| crystal | symmetry | functional | result |
|---|---|---|---|
| magnesium cadmium mercury telluride MgCdHg$_{2}$Te$_{4}$ | Pmm2, no. 25 | PBEsol | Hill-averaged shear modulus G$_{H}$ 13.22 GPa; E$_{VRH}$ 35.75 GPa; Poisson's ratio (Voigt–Reuss–Hill average) 0.352; polycrystalline P-wave velocity 3.013 km/s; transverse acoustic velocity v$_{T}$ in polycrystalline form 1.442 km/s |
| Pb$_{4}$N$_{2}$Se | Cmcm, no. 63 | PET-OMat-S (machine-learned potential) | Hill-averaged shear modulus G$_{H}$ 21.69 GPa; E$_{VRH}$ 56.62 GPa; Poisson's ratio (Voigt–Reuss–Hill average) 0.305; polycrystalline P-wave velocity 2.848 km/s; transverse acoustic velocity v$_{T}$ in polycrystalline form 1.507 km/s; Θ$_{D}$ (elastic) 175.7 K |